DFT results

Formula; Case; Theory; Remark; Result
single Ru atom on freestanding 1H-WSe2 monolayer with two adjacent Se column vacancies (four Se atoms missing); at the transition state for passing through; r2SCAN+rVV10; -; "distance of the atom from the monolayer mid-plane 0.16 Å; atoms-in-molecules (AIM) charge on Ru -0.52 e; site-projected moment of Ru (Hirshfeld scheme) 0.00 Bohr magnetons; total spin moment M_tot 0 Bohr magnetons; minimum Ru–W distance 2.37 Å; minimum Ru–Se distance 2.61 Å"
low quartz (O2Si); oxygen vacancy, net spin 1 μB at charge +1 and 0 μB at charge 0, in a metastable form at charge 0; r²SCAN; "one charge is never the lowest (negative U); such values missed their lab check"; "full width at half maximum of the emission band at 0 K for electron capture at charge +1 0.66 eV; emission linewidth at 0 K for hole capture by the 0 charge state 0.71 eV"